Simulation summary

vdW-DF2 run on WCl₆ on clean Cu(111), associative (non-dissociative) adsorption at 1.14 nm⁻² finished: shortest bond from adsorbate Cl to surface Cu = 2.48 Å